Computed values

[HSE] Li₂BeSnSe₄ (#82): computed minimum vertical band gap = 2.891 eV, reciprocal of the direction-averaged inverse hole effective mass = 0.533 mₑ
[WC] Fe₅Al₃ (#65): electronic density of states near the Fermi level (within about 0.2 eV) = 0.931 states/eV per atom, spin polarisation near the Fermi level = -35.47 %, maximum local spin moment = 1.978 μB
[r²SCAN] Ga2InP2As (Pmm2): calculated density = 4.744 g/cc, mean nearest-neighbor separation = 2.424 angstrom, lattice parameter a = 3.996 angstrom, unit-cell edge length b = 4.004 angstrom, lattice parameter c = 17.12 angstrom, mean distance d_avg of the 4 nearest atoms from the In site = 2.547 angstrom
[GGA-PBEsol] MoAsP (#13): formation energy from the elements = -0.4 eV atom⁻¹
[PET-OMat-S (machine-learned potential)] Sc₄AgZn₂In (#166): lowest zone-centre optic mode frequency (negative when imaginary) = 67.54 cm⁻¹
[r²SCAN] BaCr3O4 (Cmmm) (remark: not the ground state): formation energy from the elements = -2.1 eV atom⁻¹
[PBEsol+SOC] Mn₂Ir₃Ge (#194) (remark: not the ground state): electronic density of states near the Fermi level (within about 0.4 eV) = 0.813 states/eV per atom, maximum local spin moment = 3.887 μB, largest orbital moment magnitude on any atom = 0.033 μB
[HSE] PdCo₃ (#194), magnetic moments in a 120° arrangement: magnetization M = 0.0 μB/atom
[r2SCAN+rVV10] Pb₂CGe (#160), uniaxial strain ε = +0.75% along [0001]: electronic density of states near the Fermi level (within about 0.2 eV) = 0.233 states/eV per atom, Fermi-surface average of vF = 5.792 10⁵ m/s
[r²SCAN] Mo₂ZnO₄ (#227): lattice parameter a = 8.536 angstrom, calculated density = 6.862 g/cc, mean nearest-neighbor separation = 1.948 angstrom, shortest center-to-vertex distance in the O coordination polyhedron = 1.881 angstrom, maximum distance from O to its first-shell neighbors = 2.115 angstrom
[PET-OMat-S (machine-learned potential)] CePt4In (F-43m), -2% biaxial strain in the (001) plane: strain energy = 9.897 meV/atom, mean in-plane stress σ∥ (positive = tensile) = -4.382 GPa
[rev-vdW-DF2] MnTe2 (R-3m), -2.4% biaxial strain in the (0001) plane: electronic density of states near the Fermi level (within about 0.2 eV) = 0.697 states/eV per atom, spin polarisation near the Fermi level = -22.96 %, maximum local spin moment = 2.767 μB, strain energy = 5.001 meV/atom, mean in-plane stress σ∥ (positive = tensile) = -1.202 GPa; vs experiment: unstrained MnTe2 (pyrite, Pa-3): ordered moment = 5 μB (for Mn)
[r2SCAN+D3(BJ)] GeTiSe₃ (#148), at 1.5 GPa: magnetization M = 0.1 μB/atom
[GGA-PBEsol] Zn₂P₂O₇ (#14): static εr = 11; vs experiment: Zn2P2O7 (α, C2/c): static permittivity = 7.5 (ceramic, microwave frequency, sintered at 875 C)
[HSE] Fe₄AlSi₃ (#123), biaxially strained by -2.4% in the (100) plane: electronic density of states near the Fermi level (within about 0.2 eV) = 0.132 states/eV per atom
[GGA-PBEsol] DyFe₃B₂ (#191): volume per atom = 11 Å³ per atom